First-principles data

Compound, Space group, System, Method, Result
(1 3 1)-oriented monoclinic Ca5VO6 surface, C2/m, terminated by Ca5VO6 over Ca5VO6, r2SCAN+U, "O surface-atom displacement along the outward normal, referenced to the slab center -0.05 Å; Ca surface-atom displacement along the outward normal, referenced to the slab center 0.00 Å; V surface-atom displacement along the outward normal, referenced to the slab center -0.20 Å"
(0 0 1)-oriented tetragonal Pt2ZnAl surface, P4/mmm, terminated by half a layer of Zn over Pt, DFT-r2SCAN, "Zn surface-atom displacement along the outward normal, referenced to the slab center -0.28 Å"
diopside (CaMgSi2O6), C2/c, "(110) surface, ending in O over Mg", DFT-r2SCAN, "O surface-atom displacement along the outward normal, referenced to the slab center 0.04 Å"
SnGe4Te5, Immm, "(010) surface, ending in SnGe4Te5 over SnGe4Te5", r2SCAN+rVV10, "Sn surface-atom displacement along the outward normal, referenced to the slab center -0.06 Å; Ge surface-atom displacement along the outward normal, referenced to the slab center -0.26 Å"
(1 0 0)-oriented tetragonal strontium magnesium molybdate surface, I4/m, terminated by O over O, DFT-r2SCAN, "O surface-atom displacement along the outward normal, referenced to the slab center -0.17 Å"
(0 0 1)-oriented orthorhombic CsSmSiS4 surface, P212121, terminated by Cs over S, r2SCAN+rVV10, "Cs surface-atom displacement along the outward normal, referenced to the slab center -0.18 Å"
(1 0 1)-oriented tetragonal Ca5Ag2Ga surface, I4/mcm, terminated by half a layer of Ca over Ca and Ag, DFT-r2SCAN, "Ca surface-atom displacement along the outward normal, referenced to the slab center -0.15 Å"
(10-14)-oriented rhombohedral KYO2 surface, R-3m, terminated by O over KY, DFT-r2SCAN, "O surface-atom displacement along the outward normal, referenced to the slab center -0.14 Å"
Heusler Ni2MnGe, Fm-3m, "(111) surface, ending in half a plane of Mn over Ni", DFT-r2SCAN, "Mn surface-atom displacement along the outward normal, referenced to the slab center -0.06 Å"
beta-Nb2C, P-31m, "(0001) surface, ending in half a plane of C over 3 Nb", DFT-r2SCAN, "C surface-atom displacement along the outward normal, referenced to the slab center -0.32 Å"
(0 0 1)-oriented orthorhombic TmRhGe surface, Pnma, terminated by Tm over Ge, DFT-r2SCAN, "Tm surface-atom displacement along the outward normal, referenced to the slab center -0.23 Å"
(1 0 1)-oriented tetragonal VAuGa surface, P4/nmm, terminated by Ga over V, DFT-r2SCAN, "Ga surface-atom displacement along the outward normal, referenced to the slab center -0.26 Å"